Computed values

crystal	space group	case	functional	remark	surface formation energy [J/m²]
IrIn3(010) surface	Pnma	12.5 Å film	hybrid DFT (HSE06)	doubtful: it includes the strain energy of another functional's geometry	1.0
CaPtSn(10-10) surface	P-62m	6.4 Å film	SG4	doubtful: it includes the strain energy of another functional's geometry	1.0
MgIn2(010) surface	Cm	5.0 Å film	hybrid DFT (HSE06)	doubtful: it includes the strain energy of another functional's geometry	0.5
CrRhAs	P-62m	(10-10) surface, 16.6 Å film	MACE-MPA-0 (machine-learned potential)	not the ground state	1.2
PdIrTe3(110) surface	Cmc2_1	8.0 Å film	hybrid DFT (HSE06)	doubtful: it includes the strain energy of another functional's geometry	0.6
NiCu5(100) surface	C2/m	7.5 Å film	DFT (LDA)	doubtful: it includes the strain energy of another functional's geometry	2.6
CaZrNi2Sb2(11-20) surface	R3m	6.5 Å film	DFT (r2SCAN)	-	1.3
AgIn12Bi6	R-3	(10-11) surface, 16.2 Å film	DFT (r2SCAN)	doubtful: it includes the strain energy of another functional's geometry	0.2
Y3Rh2PdIn3(10-10) surface	P-62m	12.9 Å film	DFT-PBEsol	-	1.4
Y2ScTe2(101) surface	P4/mbm	12.4 Å film	DFT-PBEsol	-	1.0
RuIrCu(100) surface	P4/nmm	10.7 Å film	DFT (r2SCAN)	-	2.7
Sr5S4Se(100) surface	C2/m	12.3 Å film	MACE-MPA-0 (machine-learned potential)	-	1.0
YNi4GaAl2(10-10) surface	R-3m	3.5 Å film	r2SCAN+rVV10	-	2.0
Ta5Rh4Pd(110) surface	P4/mmm	8.0 Å film	DFT (r2SCAN)	-	2.7
Na2TlAs(010) surface	P2_1/m	11.3 Å film	optPBE-vdW	doubtful: it includes the strain energy of another functional's geometry	0.4
Y5Pd4In(110) surface	P4/mmm	9.9 Å film	N12	doubtful: it includes the strain energy of another functional's geometry	1.2
NiAl5(11-20) surface	P-3m1	4.2 Å film	MEAM (force field)	-	1.0
L12 TaRh3	Pm-3m	(111) surface, 4.4 Å film	r2SCAN+D3(BJ)	-	2.9
Y5PtTe4(110) surface	I4/mmm	6.0 Å film	DFT-PBEsol	-	0.5
PtAu3(110) surface	Pmmm	9.3 Å film	r2SCAN+SOC	-	1.1
InAl8	I4/mmm	(001) surface, 6.0 Å film	DFT (LDA)	doubtful: it includes the strain energy of another functional's geometry	1.0
YCoAl2(001) surface	Cmcm	3.5 Å film	hybrid DFT (HSE06)	doubtful: it includes the strain energy of another functional's geometry	1.7
Ru(110) surface	Fm-3m	4.0 Å film	EAM (force field)	-	2.9
LaYCu2(110) surface	Fm-3m	5.0 Å film	PET-OMat-S (machine-learned potential)	-	0.7
MgZnO2(100) surface	Pna2_1	5.7 Å film	DFT-PBEsol	-	1.1
Ga4AlN2As3	R3m	(11-20) surface, 7.3 Å film	DFT (r2SCAN)	doubtful: it includes the strain energy of another functional's geometry	0.2
Sc4TiN4(100) surface	I4/m	13.9 Å film	WC	doubtful: it includes the strain energy of another functional's geometry	2.1
TaAu4(110) surface	I4/mmm	6.2 Å film	PET-MAD-S 1.6 (machine-learned potential)	-	1.4
TaIr2	I41/amd	(001) surface, 12.0 Å film	hybrid DFT (HSE06)	doubtful: it includes the strain energy of another functional's geometry	3.5
Ag4Cu	Cmcm	(001) surface, 4.0 Å film	hybrid DFT (HSE06)	doubtful: it includes the strain energy of another functional's geometry	0.9
Mg2Rh3In(110) surface	P4/mmm	6.6 Å film	PET-OMat-S (machine-learned potential)	-	1.4
Zr2Ni2Sn(100) surface	P4_2/mnm	14.0 Å film	DFT-PBEsol	-	2.1